First-principles data

Crystal & System & Functional & Remark & Result \\
\hline
bare MgO (100) substrate & surface Mg atom (bonded to 5 O, and to F of the adsorbate; 2.2 Å below the adsorbate-free surface's top heavy atom) beside reacted CF2 (split into CO (with O from the slab, on Mg) and 2 × F (on Mg)), at a coverage of 0.71/nm² & r2SCAN ΔSCF on r2SCAN+rVV10 geometries & its lab check passed, but had no case like this; its calibration, in a metal, may not carry over; other products may be lower & Mg 2p3/2 XPS binding energy referred to the vacuum level of the surface before adsorption and calibrated to a single measured peak 53.46 eV \\
hydrogenated amorphous silicon nitride (SiN:H) with 20% H (modelled as Si44N62H26) & one N2 molecule & transition-state theory on r2SCAN on r2SCAN+rVV10 geometries & not checked against measurements; the glass is a bond-switching model; for the intact gas, which may also react with the glass; uncertain by an order of magnitude or more; a real film may be far more permeable & decadic logarithm of the gas permeability coefficient in mol/(m s Pa), low-concentration limit, 25 °C, median of 5 model cells -70.9; decadic logarithm of the gas permeability coefficient in mol/(m s Pa), low-concentration limit, 200 °C, median of 5 model cells -50.5; decadic logarithm of the gas permeability coefficient in mol/(m s Pa), low-concentration limit, 400 °C, median of 5 model cells -40.1 \\
aqueous cleavage of the Si-H bond of Si(SiH3)(NH2)(OH)-H (a cluster model of silicon with nitrogen) by OH⁻ & associative attack at 1 molar etchant, with 3 more water molecules included explicitly & ωB97M-V/SMD//B3LYP-D4 & this method missed its lab check & electronic energy of the reactant complex relative to the isolated reactants -73.3 kJ mol⁻¹; electronic energy of the first transition state (Si–O bond formation with hydrogen transfer) with respect to the isolated reactants -32.6 kJ mol⁻¹; E$_{el}$(adduct intermediate) − E$_{el}$(separated reactants) -65.8 kJ mol⁻¹; electronic energy of the second transition state relative to the separated reactants (Si-H breaks and 2 H transfers) -20.0 kJ/mol; relative electronic energy of the product complex (separated reactants set to zero) -133.4 kJ mol⁻¹ \\
amorphous In-Ga-Zn oxide (In:Ga:Zn = 3:1:2) & In atom (bonded to 5 O; to 6 O without the defect; 2.54 Å from the defect) at interstitial H (charge +1; as a hydroxyl; nearest metals Zn at 2.5 Å, In at 2.5 Å, Zn at 2.7 Å, In at 2.8 Å and Ga at 3.5 Å) & HSE06 on r2SCAN geometries & such values missed their lab check, which had only other elements; a learned potential made the glass; includes a lasting rearrangement of the glass & ¹¹⁵In NQCC (C_Q) -81 MHz \\
bare Si(100), with buckled dimers (p(2×2)) & band of the antisymmetric deformation of CH3 bonded to N (4 modes per cell) at the reacting site after the step SiMe3(NMe2) → SiMe3* + NMe2*, 1.2 nm² cell & rev-vdW-DF2 & not checked against measurements; the product may have lower forms & IR intensity per cell with the field normal to the surface 2.6 km/mol \\
isolated H⁰–Y⁰ atom pair & lowest electronic state found, relative to the separated-atom limit & scalar-relativistic ωB97M-V & not checked against measurements & interaction energy at a separation of 0.05 Å 7493.2 eV; interaction energy at a separation of 0.07 Å 4695.4 eV; interaction energy at a separation of 0.1 Å 2756.8 eV; interaction energy at a separation of 0.125 Å 1920.0 eV; interaction energy at a separation of 0.15 Å 1396.0 eV; interaction energy at a separation of 0.2 Å 808.2 eV \\
clean (100) surface of TiN & bis(ethylcyclopentadienyl)ruthenium adsorbed on a full inhibitor layer of butanethiol (bound by BuSH → C4H9S* + ½ H2; 5.6 per nm²), lateral cell area: 1.78 nm² & optB88-vdW//r2SCAN+rVV10 & not checked against measurements; its electronic state is in doubt; the reference layer relaxed to a lower form & molecular ΔE$_{ads}$ (negative for binding) -0.62 eV \\
cyclo[CCH2CH2CHCHCH2CH2CH] adsorbed on Ir(111) precovered with 5.0 O per nm² & simulation cell of 1.61 nm² in the surface plane & rev-vdW-DF2 & this method missed its lab check on clean surfaces & E$_f$ (vs. CH$_4$(g), H$_2$(g)) 6.41 eV \\